Computed values

K₂Si₂S₅ (100) (C2/c) | r²SCAN+rVV10 | ionization energy 5.83 eV
stannite-type Cu₂CoSnS₄ (001) | r2SCAN meta-GGA | ionization energy 5.29 eV
InSbSe (Pnma), (001) surface | r²SCAN+rVV10 | ionization energy 5.33 eV
mercury beryllium selenide Hg₃BeSe₄ (I4̄2m), (001) facet | r2SCAN meta-GGA | ionization energy 5.52 eV
lanthanum molybdenum oxide LaMoO₄ (C2/c), (010) facet | r2SCAN meta-GGA | ionization energy 3.87 eV
ytterbium bromide YbBr₂ (Pnnm), (100) facet | r2SCAN meta-GGA | ionization energy 3.81 eV
barium sulfide Ba₂S₃ (I4₁md), (100) facet | r2SCAN meta-GGA | ionization energy 4.23 eV
platinum tin sulfide PtSnS (P2₁3), (100) facet | r2SCAN meta-GGA | ionization energy 5.29 eV
Y2HfO5 (Cmcm), (110) surface | r2SCAN meta-GGA | ionization energy 5.84 eV
Ca7SnN6 (Ibam), (011) surface | r2SCAN meta-GGA | ionization energy 2.77 eV
alpha-Mg₃N₂ (111) | r2SCAN meta-GGA | ionization energy 3.51 eV
ScSbTe₃ (001) (Pnma) | r²SCAN+D4 | ionization energy 5.12 eV
Gd2MoO6 (C2/c), (42-1) surface | r2SCAN meta-GGA | ionization energy 6.33 eV
InAsSe₃ (010) (Cmc2₁) | r²SCAN+rVV10 | ionization energy 5.69 eV
triclinic Ag₂Mo₂O₇ (110) | r2SCAN meta-GGA | ionization energy 6.38 eV
magnesium beryllium telluride MgBeTe₂ (I4̄2d), (102) facet | r²SCAN+rVV10 | ionization energy 5.76 eV
aluminum tin fluoride AlSnF₅ (Immm), (011) facet | r²SCAN+rVV10 | ionization energy 5.89 eV
Ti2SnO6 (P-31m), (10-11) surface | r²SCAN+rVV10 | ionization energy 7.67 eV
Ga₂GeO₅ (110) (Pnnm) | r2SCAN meta-GGA | ionization energy 7.91 eV
cesium silver oxide CsAgO (I4/mmm), (110) facet | r2SCAN meta-GGA | ionization energy 3.01 eV
lanthanum iron selenide La₂Fe₂Se₅ (Cmc2₁), (010) facet | r2SCAN meta-GGA | ionization energy 5.12 eV
gallium bismuth antimonide Ga₂BiSb (I4̄2d), (110) facet | r²SCAN+rVV10 | ionization energy 4.41 eV
ThGeO₄ (001) (I4₁/a) | r2SCAN meta-GGA | ionization energy 7.02 eV
silver tin fluoride Ag₂SnF₈ (C2/m), (001) facet | r²SCAN+rVV10 | ionization energy 7.60 eV